ScRh6P4 (P-6), r2SCAN structure / PBEsol + Boltzmann transport with a constant mean free path (remark: not checked against measurements) / [ρ(B) − ρ(0)]/ρ(0) (orbital, B ⊥ J, mean of three axes, Bλ = 100 T nm) 1.1 % / [ρ(B) − ρ(0)]/ρ(0) (orbital, B ⊥ J, mean of three axes, Bλ = 1000 T nm) 31 % / longitudinal orbital MR (three-axis average, field × mean free path = 100 T nm) 0.43 % / longitudinal orbital MR (three-axis average, field × mean free path = 1000 T nm) 11 %
diamond cubic Si, substitutional Rh (Rh_Si), charge 0, spin 1/2, about C3v symmetry, nucleus: Si with 4 Si at 2.35 to 2.36 Å, 6.06 Å from the atom with the most spin, mean of 3 alike / DD-PBE0 on HSE06 geometries (remark: sensitive to the k-mesh) / local spin population from Voronoi analysis 0.039 electrons